Cd₂Pd₆B [No. 225] by phonons alone in r2SCAN, at 300 K -> electronic mean free path ℓ at T = 300 K from r²SCAN, with any spin–orbit coupling correction included 27.0 nm, resistivity due to electron-phonon scattering at 300 K 6.34 μΩ-cm
PdSr₂ [No. 62] by r2SCAN+rVV10 -> magnetic moment 0.00 μB/atom
ZnSiAsP [No. 24] by Boltzmann equation in r2SCAN -> proportion of κ_L due to wave-like phonon tunnelling at 300 K (Boltzmann equation, r2SCAN) 0.41 %, lattice thermal conductivity anisotropy ratio κ_max/κ_min at 300 K (BTE, r2SCAN) 1.08, lattice thermal conductivity along the least conductive direction at 300 K (r2SCAN) 19.06 W/(m K), mean relative spectral width of the phonon modes at 300 K from Boltzmann transport theory at the r²SCAN level 0.71 %, r2SCAN BTE lattice thermal conductivity at 300 K, averaged over x, y and z 19.93 W/(m K)
LiNiNbO4 [P4122] by HSE -> maximum magnetic moment on an individual atom 1.69 μ_B, volume magnetization μ_0M 0.00 T, energy gain of the FM state over the most stable alternative spin configuration -2 meV per magnetic atom
Ni₃Na₂O₅ [No. 2], temperature: 300 by r2SCAN+U -> four-phonon contribution to the total scattering rate of heat-carrying phonons at 300 K (BTE, r2SCAN+U) 7.8 %, r2SCAN+U BTE phonon MFP at 50% thermal conductivity accumulation at 300 K 27.0 nm
Pt₃Fe₁₃ [No. 221], j: 0.95, double counting: fixed, bands: r2scan, kelvin: 600 by r2SCAN+DMFT at 600 K with J = 0.95 eV and a fixed double counting -> relative resistivity variation (assumed scattering rate 1/τ → 0.1/τ) 8 %, DMFT power factor in the paramagnetic state at 600 K 0.0 μW/(cm K²), paramagnetic-state electron thermal conductivity at 600 K from dynamical mean-field theory 15.9 W/(m K)
Co₂YGe₂ [No. 139] by r2SCAN+rVV10 -> bulk modulus K 127 GPa
HfSrTeO₆ [No. 149] by r²SCAN -> crystallographic density D_x 6.12 g/cm^3, formation energy ΔE_cp relative to the most competing phases 14 meV per atom, crystal binding energy relative to isolated atoms 5.61 eV/atom